Task: estimate the ωB97M-V//ωB97X-D3(BJ) result for the F-loss channel forming ClO⁻ in DEA to gaseous ClOF (remark: not checked against measurements).
Answer: thermochemical reaction threshold ΔE(0 K) -0.66 eV